Computed values

CsFeTiO4 (I-4, no. 82) by r2SCAN+U → formation energy -2.44 eV per atom
germanium monosulfide (R3m, no. 160) by r2SCAN+rVV10 → density 4.23 g/cm³, cohesive energy 3.77 eV/atom [lab value: GeS (Pnma): cohesive energy 715 kJ/mol (heats of formation); GeS (amorphous): density 3.31 g/cm³ (red-brown form, specific gravity)]
ZnTe2O5 (Pbcn, no. 60) by r2SCAN meta-GGA → density 5.68 g/cm³, energy above competing phases 25 meV/atom, cohesive energy 3.74 eV/atom
HfFe6Ga6 (C2/m, no. 12) by r2SCAN meta-GGA → largest atomic moment 2.60 μB, magnetisation 0.88 T, size of the spin polarisation at Fermi level 19 %, lead of parallel spins over the best other order 57 meV per magnetic atom
SrCaMn4N4 (P-3m1, no. 164) by r2SCAN+rVV10 → net magnetic moment 0.00 μB per atom
BaMoO2 (P4/mmm) by r2SCAN+U → largest atomic moment 1.97 μB, magnetisation 0.00 T, lead of parallel spins over the best other order -406 meV per magnetic atom
Eu(OH)2Br (P21/m, no. 11) by r2SCAN+rVV10 (remark: the magnetic order is undecided) → largest atomic moment 6.02 μB, magnetisation 0.91 T, size of the spin polarisation at Fermi level 74 %, lead of parallel spins over the best other order 0.0 meV per magnetic atom
Rb2MnPdF6 (P4/mmm, no. 123) by r2SCAN+U → formation energy -2.60 eV per atom
LiCrVO3 (C2, no. 5) by r2SCAN+U → volume 9.2 Å³ per atom
Cs3KV2O6F2 (P-3m1, no. 164) by r2SCAN+rVV10 → theoretical least direct gap 4.34 eV
bromine monochloride (P-1, no. 2) by r2SCAN+rVV10 → density 3.31 g/cm³, energy above competing phases 79 meV/atom, cohesive energy 1.45 eV/atom
Na2CaO2 (C2/c, no. 15) by r2SCAN meta-GGA → formation energy -1.98 eV per atom
Gd2ZnSb4 (P-4m2, no. 115) by r2SCAN+rVV10 → volume 26.2 Å³ per atom
vanadium dioxyfluoride (P31, no. 144) by r2SCAN+U → shear modulus 43.3 GPa, Young's modulus 92 GPa
dipotassium sodium hexafluoroaluminate (Fm-3m, no. 225) by DD-r2SCANH → theoretical band gap 13.81 eV
BaVN2 (P4/nmm, no. 129) by r2SCAN meta-GGA → density 5.80 g/cm³
Rb2Tl2Al3F13 (C2/m, no. 12) by r2SCAN+rVV10 → theoretical band gap 4.40 eV
Li2La2Co15 (R-3m, no. 166) by r2SCAN meta-GGA → net magnetic moment 1.29 μB per atom
Mg2ZnP2 (P3m1, no. 156) by a fit to the RPA's screening (on r2SCAN's bands) → inverse range of the screening 1.23 Å⁻¹
NaSr2Bi7 (Cmmm, no. 65) by r2SCAN meta-GGA → formation energy -0.44 eV per atom
LuNi(111) surface (Cmcm, no. 63), spin-restricted by r2SCAN meta-GGA → work function 3.60 eV
V3CAs (Pnma, no. 62) by r2SCAN meta-GGA → largest atomic moment 1.00 μB, magnetisation 0.00 T, size of the spin polarisation at Fermi level 0.0 %, lead of parallel spins over the best other order -9 meV per magnetic atom
AgCr2Te4 (Fd-3m) by GGA-PBE → density 6.31 g/cm³, energy above competing phases -32 meV/atom, cohesive energy 3.11 eV/atom, states at Fermi level 0.42 per eV per atom
La3Ni2Sn7 (Cmmm) by r2SCAN meta-GGA → volume 24.8 Å³ per atom